First-principles data

## Zn diffusion along the coincidence interface of Cu(111) with bcc Ta(110), matched at 14:10 surface cells, rotated by 10.2°, Ta strained by 3.1% and -2.7%
DFT (PBEsol) results
remark: the same calculation in r2SCAN missed its lab check; an idealized interface
E_m of the substitutional Zn–Cu vacancy pair along [-101]: 1.23 eV
E_m of the substitutional Zn–Cu vacancy pair along [1-21]: 1.23 eV

## Zn diffusion in bulk Cu
RPBE results
remark: the same calculation in r2SCAN missed its lab check
migration energy of the substitutional zinc–copper vacancy complex: 0.70 eV